Calculated properties

Compound; Space group; System; Method; Remark; Result
the aqueous conversion of [Fe(C2H7NO)(OH)(H2O)2]⁺ (trigonal bipyramidal, quintet, ligand bound by 1 alcohol OH and 1 amine N, protonated at coordinated alcohol O) to [Fe(C2H7NO)(OH)(H2O)4]⁺ (octahedral, quintet, ligand bound by 1 amine N, protonated at alcohol O); -; "balanced by liquid water; ligand, in any protonation state: ethanolamine"; ωB97M-V/SMD//B3LYP-D4 with 12 explicit outer waters and a learned potential's vibrations; "not checked against measurements; unsure by about 10 kJ/mol"; standard Gibbs energy change at 25 °C 13.0 kJ/mol
Mg3CdTe4; P-43m; Hf replacing Mg, ordered structure, atoms exchanged with the bulk elements; r2SCAN+rVV10 with HSE06 band edges; not checked against measurements; "formation energy with Fermi level in mid gap 1.87 eV; most stable charge with Fermi level in mid gap 2 e"
Ge(100)-(2×1), with one Br on each dimer atom; -; etch step (*Ge)2(*GeBr)GeBr + NH3(g) → (*Ge)2(*GeBr)Ge(NH2) + HBr(g) (NH3 replacing Br), 1.28 nm² cell; HSE06-D3(BJ)//r2SCAN+rVV10; "r2SCAN+rVV10 missed its lab check on barriers; a higher saddle may lie on the way; no saddle was found"; "activation barrier (from the adsorbed state) 1.10 eV; overall barrier (largest rise from any state to a later one, desorption included) 1.10 eV"
hydroxylated monoclinic HfO2(001) surface (7.6 bridging OH/nm²); -; "F atom (bonded to Hf of the surface; accepting an H bond from O) of reacted XeF2 (split into Xe (with no bond to the surface) and 2 × F (on Hf)), coverage 0.95 × 10¹⁴ cm⁻²"; HSE06 ΔSCF on r2SCAN+rVV10 geometries; "its lab check passed, but had no case like this; other products may be lower"; core-level F 1s binding energy (from the vacuum level of the adsorbate-free surface, calibrated to one measured line) 688.36 eV